Simulation summary

formula  symmetry  system  functional  remark  result
Cu2AlTeSe2  Cm  Cl substituting for Te, 1 in 6  HISS  -  density of states N(E) averaged over approximately E_F ± 0.4 eV 0.390 states/eV per atom
Ta5Nb5C2N3  #156  -  DFT-r2SCAN  -  ΔE_f -0.8 eV per atom
AuAsTe  #8  (010) face, 10.0 Å thin film  HSE03+SOC  -  density of states N(E) averaged over approximately E_F ± 0.2 eV 0.319 states/eV per atom
KCl2  #2  -  DFT-HSE06  -  calculated band-gap energy 3.8 eV
La2MnGaO6  #148  -  DFT-r2SCAN  -  net magnetic moment μ 0.4 μB per atom
hexagonal Laves phase HfFe2  -  -  DFT-PBEsol  -  calculated band-gap energy 0.0 eV
tetragonal Pt3Al  #127  Bi_Pt defect (site 3 of 3), 1 of 24 replaced  DFT-PBEsol  doubtful: a label or description may not fit the structure that was computed  substitutional energy 1.4 eV
Zr2Ni4ZnAl  #164  (11-20) face, 10.1 Å thin film  DFT (LDA)  doubtful: it includes the strain energy of another functional's geometry  E_surf 2.3 J m-2